DFT results

initially bare CoSi2(111), ending in a Si-Co-Si trilayer, after adsorbing 3.6 F per nm², A = 1.10 nm² per surface cell by RPBE//r²SCAN+rVV10 -> electron work function 5.62 eV, ΔΦ relative to the unmodified surface 0.57 eV
CH₃CH₂CH₂CH₃ adsorbed on the Ru(101̄1) surface by rev-vdW-DF2 -> ZPE change on adsorption -0.03 eV, net atoms-in-molecules (AIM) charge of the adsorbate 0.02 e, change in work function due to adsorption of one adsorbate per 0.93 nm² -0.82 eV, ω_max of the adsorbate (harmonic) 3014 cm⁻¹
MgO (magnesium oxide) (Fm3̄m), Hᵢ defect, q = +1 by HSE -> distance between H and its nearest O neighbour 0.97 Å, spring constant for stretching between hydrogen and the closest oxygen atom 45.2 eV/Å², d(H–Mg) for the 3 closest Mg atoms 1.92 Å, H–Mg bond-stretching force constant (3 nearest Mg neighbours) 3.9 eV/Å², d(H–O) for the 2nd–4th nearest O atoms 2.18 Å, k_stretch(H–O) for the 2nd–4th closest O atoms to H -0.9 eV/Å²
H ingress at the Si-terminated (011) face of IrSi, axes b < a < c, 1.3 H atoms/nm², from its most stable site up to 2.15 Å deep to that 2.15 to 4.3 Å deep, no tunneling by r²SCAN+rVV10 + harmonic transition-state theory on rescaled rev-vdW-DF2 geometries and vibrations (remark: not checked against measurements; a whole plane shifted sideways, so it may depend on the slab's size) -> log₁₀ k (T = 200 °C, k in s⁻¹) 9.0, log₁₀ k (T = 300 °C, k in s⁻¹) 9.7, log₁₀ k (T = 400 °C, k in s⁻¹) 10.2
germanium-I, (Oᵢ–C_Ge) defect complex, expt. lattice, Q = 0 by r²SCAN -> q_Bader(Ge) for one atom 1.3 Å from the defect center 0.91 e, Ge Bader charge (mean of 2 atoms, 2.4 Å from defect centre) 0.35 e, q_Bader(Ge) for one atom 3.2 Å from the defect center 0.56 e, q_Bader(Ge) for one atom 3.3 Å from the defect center 0.35 e, partial charge q from Bader analysis of one Ge atom 3.4 Å away from the defect center, the lower in signed value of 2 types there -0.03 e, Bader charge of one Ge atom 3.4 Å from the defect center (higher value of the 2 types at that distance) 0.03 e
aqueous-phase reaction in which HO₂⁻ oxidizes the Ge-Ge bond of the germanium model cluster GeF₃-GeH₃, stepwise oxidation mechanism, 3 additional explicit waters, etchant concentration 1 mol/L by ωB97M-V/C-PCM//B3LYP-D4 (remark: this method missed its lab check; in ωB97M-V/SMD it lies below a neighboring minimum, so is no barrier from that side) -> Gibbs free energy of TS2 (Ge–O bond formation) relative to the separated reactants at 25 °C -53.7 kJ/mol, free energy of TS4 (2 hydrogen transfers) relative to the isolated reactants at 25 °C -7.6 kJ/mol
amorphous In-Ga oxide (In:Ga = 1:1), In atom (bonded to 6 O; 3.19 Å from the defect) at interstitial H (charge -1; as H on metal; nearest metals Ga at 1.7 Å, Ga at 2.2 Å, In at 2.3 Å, In at 2.9 Å and Ga at 3.1 Å) by r²SCAN (remark: not checked against measurements; a learned potential made the glass; usually not the lowest form at this charge; includes a lasting rearrangement of the glass; without the cell's charged background, about 0.2 eV higher per unit of positive charge; with the core hole its sign may differ) -> initial-state chemical shift of the In 1s binding energy from its mean in the defect-free film -0.02 eV, In 1s binding energy shift without final-state effects, relative to the same atom in the absence of the defect 0.07 eV
OH-covered a-SiO₂ with 4.1 OH nm⁻², reaction O-Si(SiCl3)Cl2* + H2O → O-Si(SiCl3)Cl(OH)* + HCl (co-reactant's ligand exchange; following O-H* + Si2Cl6 → O-Si(SiCl3)Cl2* + HCl; the grafted Si is bonded to one O of the surface; SiCl3 = trichlorosilyl), lateral cell area of 1.45 nm² by RPBE//r²SCAN+rVV10 (remark: r2SCAN+rVV10 missed its lab check on barriers; a higher saddle may lie on the way; one patch of a glass that a learned potential made) -> energy barrier measured from the adsorbed state 0.67 eV, relative energy of the transition state (zero = separated reactants) 0.47 eV, E_a,rev (from adsorbed products) 0.71 eV
gas-phase dissociative ionization e⁻ + BH2(NHtBu) → BH2 + NHtBu⁺ (rearranged) + 2 e⁻ by CCSD(T)//ωB97X-D3(BJ) (remark: not checked against measurements) -> thermochemical threshold at 0 K 10.88 eV
[Fe(OH)₃(H₂O)₃] in water, distorted octahedral, sextet by ωB97M-V/SMD//B3LYP-D4 with no outer waters -> iron–hydroxo Wiberg bond order (WBO) 0.49, Fe–OH₂ bond order (Wiberg) 0.13
elementary step *MoCl₅ + *AlH₃ → *AlH₃Cl + *MoCl₄ on the Mo(110) surface by rev-vdW-DF2 (remark: this method missed its lab check; only an estimate, as no saddle converged) -> reaction barrier referenced to the separately adsorbed reactants 0.51 eV
interstitial C near SiO₂ on the (0001) and (000-1) faces of 4H-SiC, 6.8 Å into the 4H-SiC from interface 1, the Si face, (0001), of 4H-SiC against SiO₂, bonded to 1 C + 2 Si at charge +2, bonded to 1 C + 3 Si at charge -2 by HSE (remark: one site in one model; a lower state of another sort isn't counted; this method missed its lab check) -> vertical transition level for charge +2 to +1 above the VBM of 4H-SiC 1.55 eV, E_relax after vertical transition (+2 → +1) 0.59 eV, vertical transition level for charge +1 to +2 above the VBM of 4H-SiC 0.40 eV, E_relax after vertical transition (+1 → +2) 0.56 eV, offset ΔQ of the potential energy minima in the configuration coordinate diagram, +2/+1 1.4 amu^½ Å
wurtzite AlN:Zn (6.25% of cation sites) with compensating N vacancies (2.08% of N sites), zero stress, one Al₄₅Zn₃N₄₇ SQS supercell, coherent switching path through the planar layered-hexagonal structure by DFT-LDA (remark: the same calculation in r2SCAN+rVV10 missed its lab check; real films switch at far lower fields) -> theoretical intrinsic coercivity from the steepest slope of the polarization-reversal path, forward 25.5 MV/cm, ideal coercive field from the steepest point of the switching energy profile, backward 25.3 MV/cm
the aqueous cleavage of the Si-O bond of Si(OSiH3)2(SiH3)-OSiH3 (a cluster model of silicon's native oxide) by HF, 3 further explicit waters, etchant at 1 mol/L, associative path by ωB97M-V/SMD//B3LYP-D4 (remark: this method missed its lab check) -> electronic energy of the reactant complex relative to the isolated reactants -20.4 kJ/mol, electronic energy of TS1 (Si–F bond formation and 2 H transfers) relative to the separated reactants -6.8 kJ/mol, adduct-intermediate electronic energy measured from the reactants at infinite separation -15.9 kJ/mol, electronic energy ΔE_el of the second TS (H transfer with rupture of the Si–O bond) referenced to the infinitely separated reactants -12.7 kJ/mol, electronic energy of the product complex relative to the isolated reactants -36.6 kJ/mol
H-terminated Si(100)-(2×1) (one H per dimer atom), etch step (*Si)2(*SiH)SiH + NF2(g) → (*Si)2(*SiH)Si• + NHF2(g) (NF2• taking H), 1.18 nm² slab model by HSE06-D3(BJ)//r²SCAN+rVV10 with a ωB97M-V cluster correction (remark: r2SCAN+rVV10 missed its lab check on barriers; semilocal DFT tends to lower or remove radicals' barriers) -> activation energy E_a with respect to the adsorbed reactant state 0.68 eV, transition state energy E_TS referenced to the free reactants 0.57 eV, E_a,rev (from adsorbed products) 0.57 eV, overall activation barrier including desorption (largest uphill energy difference from any state to a later one) 0.68 eV
zinc-blende aluminum phosphide (F4̄3m), Mo_Al defect, charge state +1, 2 unpaired electrons by GGA-PBEsol -> d(Mo–P) for the 4 closest P atoms 2.35 Å, Mo–P bond-stretching force constant (4 nearest P neighbours) 9.6 eV/Å²
gas-phase reaction ReF6 + H2O → ReF5(OH) + HF by PBE0-D3(BJ) (remark: spin-orbit coupling is treated only roughly) -> magnitude of the imaginary vibrational frequency at the first-order saddle point 486 cm⁻¹, d(O-H) of the breaking bond in the transition state 1.294 Å, d(Re-F) of the breaking bond in the transition state 2.187 Å, internuclear distance of the partially formed F-H bond in the activated complex 1.054 Å, internuclear distance of the partially formed Re-O bond in the activated complex 2.000 Å
a shorted capacitor of polar (Pca21) Hf0.5Zr0.5O2 (001) between W(110) electrodes, 8 cation planes thick, ordered alloy, at -1% biaxial strain, bcc W strained to fit the film, abrupt single-domain model, polarization counted from cubic fluorite, planes counted from the interface that the polarization points away from by r²SCAN+rVV10 (remark: not checked against measurements) -> out-of-plane polar off-centering of cations relative to anions in cation plane 2 0.29 Å, out-of-plane polar off-centering of cations relative to anions in cation plane 3 0.31 Å, out-of-plane polar off-centering of cations relative to anions in cation plane 4 0.31 Å, out-of-plane polar off-centering of cations relative to anions in cation plane 5 0.31 Å, out-of-plane polar off-centering of cations relative to anions in cation plane 6 0.32 Å, out-of-plane polar off-centering of cations relative to anions in cation plane 7 0.32 Å
gas-phase ion-pair formation e⁻ + SbH2(iPr) → SbH(iPr)⁺ (rearranged) + H⁻ + e⁻ by ωB97M-V//ωB97X-D3(BJ) (remark: not checked against measurements) -> thermochemical threshold at 0 K 9.61 eV
N dopant at the O site of amorphous Ga-Zn-O with cation ratio Ga:Zn = 1:5, parent site O, CN = 4: Ga (1.84 Å), Zn (1.96, 2.06, 2.15 Å) by HISS (remark: a learned potential made the glass; not checked against measurements, and a related check on crystals missed; one site in one model) -> reaction energy E_r for occupying the vacant O site from ½N₂ (charge state going from 0 to -1, electron chemical potential at the CBM, negative if downhill) -0.88 eV, reaction energy E_r for occupying the vacant O site from ½N₂ (charge state going from +2 to -1, electron chemical potential at the CBM, negative if downhill) -3.28 eV
In-substituted wurtzite AlN (33.3% cation-site substitution), (0001)-oriented film at 0% epitaxial strain, biaxial, one Al₃₂In₁₆N₄₈ special quasirandom structure, uniform switching through the hexagonal layered (h-BN-type) phase by GGA-PBEsol (remark: not checked against measurements) -> ΔE_sw (switching barrier) 494.1 meV per formula unit, energy of the polarization-reversed state with respect to the starting state, for a fixed dopant arrangement -0.2 meV per formula unit, ferroelectric polarization P_s along c, half of the total reversal 2P_s 125.5 μC cm⁻²
gaseous BeO⁻, doublet, anion of: beryllium monoxide by ωB97X-D3(BJ) -> R_Be–O 1.367 Å
hydroxylated monoclinic ZrO2(-111), with 4.5 bridging OH per nm², reaction O-H* + Hf(NMe2)4 → O-Hf(NMe2)3* + HNMe2 (Hf(NMe2)4 = tetrakis(dimethylamido)hafnium) at a full inhibitor layer of acetic acid (bound by AcOH + OH* → C2H3O2* + H2O; 4.5 per nm²), less one molecule per cell,, 1.33 nm² cell by rev-vdW-DF2//r²SCAN+rVV10 (remark: not checked against measurements; from a constrained structure, not a true saddle) -> ΔE_TS (vs. separated reactants) -0.83 eV, change in transition-state energy due to the inhibitor (inhibited − uninhibited, most favorable site on each) 1.05 eV
NbCl₅ on unpassivated TiN(100), molecularly adsorbed at 0.86 per nm² by r²SCAN+rVV10 -> net QTAIM charge of the adsorbate -1.27 e, work function shift upon adsorption 2.29 eV, absolute net spin population of the adsorbate from Hirshfeld analysis 0.95 μ_B
gas-phase reaction MoBr4 + SiH4 → MoHBr3 + SiH3Br by PBE0-D3(BJ) (remark: not checked against measurements) -> 298 K reaction enthalpy 38.8 kJ/mol, reaction entropy at 298 K and 1 bar 35 J/(mol K)
InGaZnO₄ (amorphous, low density, 5.53 g/cm³), O atom (bonded to 2 In and 2 Zn; 3.28 Å from the defect) at interstitial H (charge -1; as H on metal; nearest metals In at 1.9 Å, In at 2.3 Å, Ga at 3.2 Å, In at 3.2 Å and In at 3.3 Å) by LAK on r²SCAN geometries (remark: such values missed their lab check; a learned potential made the glass; usually not the lowest form at this charge; the sign means little, as η is near 1) -> nuclear quadrupole coupling constant C_Q of ¹⁷O -1.66 MHz
gaseous SiHBr2I, name: dibromoiodosilane by r²SCAN-D4//ωB97X-D3(BJ) (remark: not checked against measurements) -> adiabatic electron affinity (EA_a) 1.36 eV, vertical detachment energy (VDE) of the anion 2.72 eV
ferroelectric lithium niobate, Znᵢ defect by r²SCAN (remark: a lower state may be missing) -> number of unpaired electrons per defect of charge +1 1
rutile germanium dioxide (P4₂/mnm), (Hᵢ–N_O) defect complex, charge 0, atom: Ge with 5 O at 1.87 to 1.95 Å and 1 N at 1.92 Å, 1.9 Å from the defect by PBEsol ΔSCF on r²SCAN geometries (remark: such values missed their lab check) -> ΔE_B(Ge 2p) relative to the perfect crystal -0.19 eV
polar orthorhombic HfO₂ (space group Pca2_1) with 3.12% of the cations replaced by Si and 3.12% by Sn, zero stress, one Hf₃₀SiSnO₆₄ special quasirandom structure (SQS) by DFT-LDA (remark: not checked against measurements) -> a-axis lattice parameter 5.194 Å, b lattice parameter 4.962 Å, c lattice parameter 4.988 Å
beta-silicon carbide, In_C defect, charge state +2, 3 unpaired electrons by GGA-PBEsol (remark: its small supercell probably lowers the symmetry; from a small supercell, whose images affect the defect strongly) -> d(In–Si) for the 4 closest Si atoms 2.35 Å, In–Si bond-stretching force constant (4 nearest Si neighbours) 11.7 eV/Å²
L12 Pt3Zn (Pm-3m), r2SCAN structure by GGA-PBEsol -> ballistic-limit conductance per cross-sectional area, current crossing the (001) plane 1.09 ×10¹⁵ S/m², ballistic-limit conductance per cross-sectional area, current crossing the (110) plane 1.10 ×10¹⁵ S/m², ballistic-limit conductance per cross-sectional area, current crossing the (111) plane 1.11 ×10¹⁵ S/m²